Simulation summary

WC run on BiTi3 in Pm-3n, No. 223 finished: DOS within ~0.2 eV of E_F = 1.788 states/eV per atom
MS2 run on ZrSSe in P63mc, No. 186 finished: calculated direct band gap = 1.530 eV
DFT-r2SCAN run on ordered Cs0.75K0.25I in Cmmm, No. 65 finished: direction-averaged optical dielectric constant = 2.652, n_avg (long-wavelength limit, mean over directions) = 1.629
optB88-vdW run on MnSiO3 in R-3, No. 148 finished: maximum local spin moment = 4.345 Bohr magnetons
DFT-r2SCAN run on ZrNi5 in Cmmm, +1.6% uniaxial strain along [010], other dimensions held (remark: without LO-TO splitting) finished: ω_max(Γ) = 253 cm^-1
DFT-PBEsol run on MnPt3Ga2 in P-3m1 (remark: not the ground state) finished: E_form = -0.50 eV atom⁻¹
MACE-MPA-0 (machine-learned potential) run on AlYSc2N4 in P4mm, No. 99 (remark: without LO-TO splitting) finished: ω_max(Γ) = 718 cm^-1
DFT-PBEsol run on PbTe3 in P4/mmm, No. 123, using the SnTe3 cell parameters (remark: doubtful) finished: DOS within ~0.2 eV of E_F = 0.452 states/eV per atom, mean magnitude of the group velocity on the Fermi surface = 10.07 10⁵ m/s
LAK run on Sn2Se in P63/mmc, No. 194 (remark: doubtful) finished: DOS within ~0.2 eV of E_F = 0.435 states/eV per atom
DFT-r2SCAN run on VTa in Pm-3m, No. 221, (1+1) SL finished: density = 12.27 g/cm³, average distance from each atom to its closest neighbor = 2.732 Å, cell parameter a = 3.155 Å, Ta–neighbour distance averaged over the 8 closest atoms = 2.732 Å, V–neighbour distance averaged over the 8 closest atoms = 2.732 Å
HISS run on Zr2CSb in P63/mmc, No. 194 finished: calculated energy band gap = 0.00 eV
DFT-PBEsol run on CuPd5 in P-62m, No. 189 finished: mean atomic volume = 14.2 A^3/atom
OFR2 run on AlGa2BAs4 in P3m1, No. 156 finished: E_form = -0.20 eV atom⁻¹
SevenNet-l3i5 (machine-learned potential) run on Rb3KCl4F4 in Amm2, No. 38 finished: arithmetic mean of the Voigt and Reuss shear moduli = 6.61 GPa, E_VRH = 17.53 GPa, frequency of the highest optical mode at Γ in the computed cell = 398.1 cm^-1, E_mix (ref. RbClF and KClF, both I4/mmm) = 2.683 meV per atom, Poisson's ratio from the Hill-averaged bulk and shear moduli = 0.325, v_L (polycrystal) = 3.035 km s⁻¹
DFT-HSE06 run on CuCd2 in Fm-3m finished: DOS within ~0.4 eV of E_F = 0.335 states/eV per atom, frequency of the highest optical mode at Γ in the computed cell = 166.2 cm^-1
DFT-r2SCAN run on Ag3TaTi4 in P4/mmm, No. 123 (remark: without LO-TO splitting) finished: ω_max(Γ) = 238 cm^-1
PBEsol+SOC run on Cu3Ge in Pm-3m, No. 221 finished: DOS within ~0.2 eV of E_F = 0.323 states/eV per atom, mean magnitude of the group velocity on the Fermi surface = 9.628 10⁵ m/s
HISS run on ordered GeS0.5Te1.5 in Cm, No. 8, under biaxial strain of +1.6% in the (001) plane, other dimensions fixed (remark: doubtful: a control may not isolate what it is meant to, or may not be quite as described) finished: calculated direct band gap = 1.196 eV
PET-MAD-S 1.6+D3(BJ) (machine-learned potential) run on Zn2Ba4As3P in Cm, No. 8 finished: E_form = -1.18 eV atom⁻¹
r²SCAN+rVV10+SOC run on Pb2CdAs2 in R-3m, No. 166 finished: DOS within ~0.2 eV of E_F = 0.273 states/eV per atom
HISS run on Ga2AgAu2 in P-3m1, No. 164 (remark: doubtful: it relaxed to a cell whose proportions differ from the given one's by over 8%) finished: DOS within ~0.2 eV of E_F = 0.187 states/eV per atom
DFT-PBEsol run on LaTiIr2Ga in I-4m2 finished: DOS within ~0.2 eV of E_F = 0.820 states/eV per atom, arithmetic mean of the Voigt and Reuss shear moduli = 20.27 GPa, E_VRH = 58.15 GPa, C11 = 163.9 GPa, C12 = 130.7 GPa, C13 = 135.3 GPa
evGW0@PBEsol run on NiK4P2S8 in P-1, No. 2 finished: calculated energy band gap = 3.06 eV
DFT-PBEsol run on Al2ScN3 in P3m1, No. 156, at p = 16 GPa finished: mean atomic volume = 10.8 A^3/atom